| Formula | Case | Functional | Remark | ¹⁷O quadrupole coupling constant (C_Q) [MHz] |
|---|---|---|---|---|
| amorphous InGaZnO4 of low density (5.24 g/cm³) | O atom (bonded to 1 Ga and 2 Zn; 3.40 Å from the defect) at an O vacancy holding one H (charge -1; as H on metal; the missing O was bonded to 2 Ga and 2 Zn; nearest metals Ga at 1.8 Å, Zn at 2.5 Å, Ga at 2.9 Å, In at 3.3 Å and Zn at 3.5 Å) | LAK on r2SCAN geometries | such values missed their lab check; a learned potential made the glass; it may ionize in a larger cell; metals trap two of the electrons, and in HSE06 such forms are almost never as stable as charge +1; includes a lasting rearrangement of the glass; the sign means little, as η is near 1 | -3.05 |